| Compound | Symmetry | System | Theory | Remark | Substitution energy E<sub>sub</sub> [eV] |
|---|---|---|---|---|---|
| Ti<sub>2</sub>Pt<sub>3</sub>Cu<sub>3</sub> | R32 | substitutional zinc impurity at the platinum site (Zn<sub>Pt</sub>), 1 in 12 | vdW-DF2 | doubtful: it includes the strain energy of another functional's geometry | 1.00 |
| GeS2 | I-42d | Si substituting for Ge, 1 in 16 | LDA | doubtful: it includes the strain energy of another functional's geometry | -1.07 |
| BeZnGe<sub>2</sub>N<sub>4</sub> | I-4 | substitutional lead impurity at the germanium site (Pb<sub>Ge</sub>) (site 2 of 2), 1 in 10 | MS-B86bl | doubtful: it includes the strain energy of another functional's geometry | 3.26 |
| Ta<sub>5</sub>C<sub>2</sub>N<sub>3</sub> | Cm | substitutional zirconium impurity at the tantalum site (Zr<sub>Ta</sub>) (site 5 of 5), 1 in 15 | r2SCAN-L | doubtful: it includes the strain energy of another functional's geometry | 0.25 |